Computed values

The reaction Al* + 3 F* + PMe3(g) → Al vacancy + AlF3(PMe3)(g) at a top Al atom (originally bonded to 5 F) on (01-12) surface of α-AlF3 at its pentacoordinate site (cell area 1.92 nm²) was studied in rev-vdW-DF2//r²SCAN+rVV10 (remark: not checked against measurements), where its ΔE_rxn per atom removed (overall reaction) equals 3.25 eV.
The reaction Al* + 3 F* + H(Me2amd)(g) → Al vacancy + AlF2(Me2amd)(g) + HF(g) (Me2amd = N,N'-dimethylacetamidinate) at a top Al atom (originally bonded to 3 O and 3 F) on fluorinated α-Al2O3(0001) with 15.3 F/nm² (cell area 1.37 nm²) was studied in ωB97M-V//r²SCAN+rVV10 (remark: r2SCAN+rVV10 missed its lab check on which materials etch), where its ΔE_rxn per atom removed (overall reaction) equals 4.27 eV.
The reaction Zr* + 4 F* + 4 CH4(g) → Zr vacancy + Zr(CH3)4(g) + 4 HF(g) at a top Zr atom (originally bonded to 6 F) on (-111) surface of β-ZrF4 (cell area 1.80 nm²) was studied in RPBE//r²SCAN+rVV10 (remark: r2SCAN+rVV10 missed its lab check on which materials etch), where its ΔE_rxn per atom removed (overall reaction) equals 10.30 eV.
The etch reaction GaF3(s) + Hacac(g) → GaF2(acac)(g) + HF(g) of bulk GaF3 (R-3c) was studied in RPBE//r²SCAN+rVV10 (remark: only r2SCAN+rVV10 has a lab check's verdict), where its ΔE_rxn per atom removed (overall reaction) equals 0.41 eV.
The reaction Hf* + 4 F* + iPrOH(g) → Hf vacancy + HfF3(OiPr)(g) + HF(g) at a top Hf atom (originally bonded to 6 F) on HfF4(100) (1.52 nm² cell) was studied in rev-vdW-DF2//r²SCAN+rVV10 (remark: r2SCAN+rVV10 missed its lab check on which materials etch), where its ΔE_rxn per atom removed (overall reaction) equals 3.00 eV.
The etch reaction ZrF4(s) + 2 pyridine(g) → ZrF4(py)2(g) (py = pyridine) of ZrF4 in its bulk form (C2/c) was studied in rev-vdW-DF2//r²SCAN+rVV10 (remark: only r2SCAN+rVV10 has a lab check's verdict), where its ΔE_rxn per atom removed (overall reaction) equals -0.02 eV.
Within r²SCAN+rVV10, the reaction Hf* + 4 F* + 4 Zn(C2H5)2(g) → Hf vacancy + Hf(C2H5)4(g) + 4 ZnF(C2H5)(g) at a top Hf atom (originally bonded to 5 F and 1 O) on amorphous HfO2 surface with an F coverage of 6.7 nm⁻² (cell area 1.19 nm²) (remark: this method missed its lab check on which materials etch; one patch of a glass that a learned potential made; the surface is metastable, as it has a lower form) is found to have a ΔE_rxn per atom removed (overall reaction) of 9.19 eV.